Compound  Space group  Theory  Refractive index at 589 nm with excitons
InGaZnO₄ (indium gallium zinc oxide)  R3m  G0W0+BSE  2.037
CsLaO₂  P6₃/mmc  HSE06+BSE  2.028